Simulation summary

r2SCAN+rVV10 with independent particles and G0W0's gap gives Rb₂Sn₂O₃ in I2₁3, cubic (gap: G0W0, wavelength: 450, thickness: 500) a difference in optical absorption threshold between polarizations of 0.00 eV, an α at λ = 450 nm of 0.00 per μm, a theoretical maximum solar cell efficiency for a film 500 nm thick of 6.0 %, an electronic contribution to the relative permittivity at the independent-particle level of 3.97 and an Abbe number of 10.6. r2SCAN gives Y2Ni7 in R-3m a ΔE_f of -0.34 eV atom⁻¹. PBE predicts that Ba₂EuI₅Br in P1, triclinic has a computed minimum direct band gap of 1.23 eV. r2SCAN+U gives Be2AlVO6 in P-1 a volume per atom of 8.4 Å^3/atom. HSE06 gives KCuMnF₆ in I4/mmm, tetragonal an E_g (HSE06) of 1.22 eV. PBE predicts that nitratine (NaNO₃) has a shear modulus of elasticity of 13 GPa and an elastic modulus of 33 GPa. As measured, NaNO3 (R-3c) has a shear modulus of 12 GPa (nitratine, single crystal, 298 K, isotropic average). r2SCAN gives SrCaCu in P2₁/m, monoclinic a density of 3.13 g cm⁻³, an E_coh of 2.53 eV atom⁻¹ and a total DOS at the Fermi energy of 0.65 per eV per atom. r2SCAN gives LiCuO₂ in P3m1, trigonal a density of 4.95 g cm⁻³ and an E_coh of 4.04 eV atom⁻¹. r2SCAN+U gives Co₃ScSnO₈ in R-3m, rhombohedral (no spin) a volume per atom of 11.0 Å^3/atom. r2SCAN+rVV10 gives Ba₂Eu₂P₂O in I4/mmm, tetragonal a density of 5.79 g cm⁻³, a decomposition energy (negative if stable) of -50 meV/atom, an E_coh of 4.62 eV atom⁻¹ and a total DOS at the Fermi energy of 0.19 per eV per atom. r2SCAN predicts that Pd₃Pt₃In₂Ge in P-62m, hexagonal has a volume per atom of 16.6 Å^3/atom. r2SCAN+U gives NaAg₂FeF₆ in Fm-3m, cubic a ΔE_f of -2.10 eV atom⁻¹.